First-principles data

Bi4MgTe7 (bismuth magnesium telluride) [P-3m1]; hybrid DFT (HSE06); calculated direct band gap: 1.21 eV; ρ: 7.01 g/cc; E_hull (compound itself excluded from the hull): 11 meV per atom
ScNbO2(SeO3)2 [P21/c]; hybrid DFT (HSE06); calculated direct band gap: 5.05 eV; ρ: 3.75 g/cc; E_hull (compound itself excluded from the hull): 58 meV per atom
Cl6Rb2Se [Fm-3m]; hybrid DFT (HSE06); calculated direct band gap: 3.46 eV
Ba2HfTiO6 (barium hafnium titanium oxide) [P4/mmm]; hybrid DFT (HSE06); calculated direct band gap: 3.95 eV
CdSSe4Zn4 [Imm2]; hybrid DFT (HSE06); calculated direct band gap: 2.36 eV; calculated band gap in the presence of spin-orbit coupling: 2.24 eV
Y2HgO4 [P-3m1]; hybrid DFT (HSE06); calculated direct band gap: 3.84 eV; calculated band gap in the presence of spin-orbit coupling: 3.58 eV
NaInCl3 [R3]; hybrid DFT (HSE06); calculated direct band gap: 3.61 eV
Mg2Sn3O8 [P63mc]; r2SCANh; calculated direct band gap: 3.86 eV; calculated band gap in the presence of spin-orbit coupling: 3.85 eV; ρ: 5.67 g/cc; E_hull (compound itself excluded from the hull): 71 meV per atom
Y3CrO6 (yttrium chromium oxide) [R-3]; hybrid DFT (HSE06); calculated direct band gap: 5.04 eV
Cd3Ru2O9 [P-1]; hybrid DFT (HSE06); calculated direct band gap: 1.65 eV; calculated band gap in the presence of spin-orbit coupling: 1.62 eV
CaGa2GeN4 [I-42m]; hybrid DFT (HSE06); calculated direct band gap: 2.91 eV
Ga2Ge2S5 [Pna21]; hybrid DFT (HSE06); calculated direct band gap: 2.89 eV
LaHo3S6 (lanthanum holmium sulfide) [P21/m]; hybrid DFT (HSE06) (remark: 4f levels left out); calculated direct band gap: 1.82 eV; calculated band gap in the presence of spin-orbit coupling: 1.80 eV
CdGeRb2Te4 [I-42m]; hybrid DFT (HSE06); calculated direct band gap: 1.64 eV
KLa2NbO6 (potassium lanthanum niobium oxide) [P21/c]; hybrid DFT (HSE06); calculated direct band gap: 5.27 eV; calculated band gap in the presence of spin-orbit coupling: 5.25 eV; ρ: 5.32 g/cc; E_hull (compound itself excluded from the hull): 84 meV per atom
Li2CeN2 (lithium cerium nitride) [P-3m1]; hybrid DFT (HSE06); calculated direct band gap: 2.80 eV; calculated band gap in the presence of spin-orbit coupling: 2.69 eV